First-principles data

We ran HSE06 on GaPdSc in P-6m2, no. 187 and found that its energy of formation is -0.95 eV/atom.

When Ba2Mg2SeS3 in Pmm2 (+1% uniaxial strain along [001]) is calculated with PBEsol, the static permittivity is 14.1.

We ran HSE06 on orthorhombic Br₃CsPb ([010] axis strained uniaxially by +1.6%) and found that its computed smallest direct gap is 3.821 eV.

When BaF₆Te in C2/m, no. 12 is calculated with HSE06 (remark: doubtful; without LO-TO splitting), the top optical phonon is 556 cm-1.

We ran HSE06 on Ru₃V in Pm-3m, no. 221 (remark: doubtful: it includes the strain energy of another functional's geometry) and found that its energy of formation is -0.10 eV/atom.

When AgAlHg₂S₄ in I-42m, no. 121 is calculated with PET-OMat-S+D3(BJ) (machine-learned potential), the energy of formation is -0.50 eV/atom.

As measured, unstrained Mo3Ru (phase not stated) has a band gap of 0 eV (a metal, no gap). We ran r²SCAN on Mo3Ru in Immm (on the lattice of Nb3Ru) and found that its computed band gap is 0.00 eV.

We ran optPBE-vdW on AsP₃ in P-3m1, no. 164 and found that its highest zone-centre vibration of the computed cell is 472.5 cm⁻¹ and its energy of mixing from P and As in the P-3m1 structure is 16.75 meV/atom.

We ran HSE06 on Ba₂F₂Te₂Zn in P-4m2, no. 115 and found that its computed band gap is 2.40 eV.

When CsFI in I4/mmm, no. 139 is calculated with DD-r2SCANH, the computed smallest direct gap is 4.561 eV.

We ran SevenNet-l3i5 (machine-learned potential) on CaCdCu₄O₆ in Pmm2, no. 25 and found that its volume is 12.6 Å³/atom.

We ran LDA on Ni3Sn-type LaAl3 in P63/mmc (remark: doubtful) and found that its density of states within about 0.2 eV of the Fermi level is 0.298 states/eV per atom.

When ordered CdSe₀.₅S₀.₂₅Te₀.₂₅ in Pm, no. 6 is calculated with PET-OMat-S (machine-learned potential), the volume is 30.4 Å³/atom.

We ran PBEsol on ordered BeCd₀.₅Zn₀.₅SeS in C2, no. 5 and found that its mean electron mass is 0.21 m_e.

We ran LDA on MgSiF6 in Fm-3m and found that its volume is 11.8 Å³/atom.

When CoNi₈Pd₃ in C2/m, no. 12 is calculated with HSE06, the net moment is 0.89 μB/atom.